Simulation summary

Task: estimate the r2SCAN meta-GGA result for Pb segregated to a substitutional site at the Σ5 (210)[001] STGB in fcc Cu (one Pb atom per 0.14 nm² of boundary, pulled along its normal at 0 K with the lateral lattice held, 30-site bicrystal 3.6 Å across at its narrowest with boundaries 12 Å apart, strain counted from the clean bicrystal's length) (remark: not fully relaxed).
Answer: largest void radius at 21% strain (measured to the nearest nucleus) 2.6 Å and largest lateral slip between neighbouring atoms (at 21% strain) 2.7 Å

Task: estimate the r2SCAN meta-GGA result for Cd segregated to a substitutional site at the Σ5 (210)[001] STGB in fcc Al (one Cd atom per 0.18 nm² of boundary, pulled along its normal at 0 K with the lateral lattice held, 32-site bicrystal 4.0 Å across at its narrowest with boundaries 15 Å apart, strain counted from the clean bicrystal's length) (remark: not fully relaxed).
Answer: largest void radius at 15% strain (measured to the nearest nucleus) 2.8 Å and largest lateral slip between neighbouring atoms (at 15% strain) 2.2 Å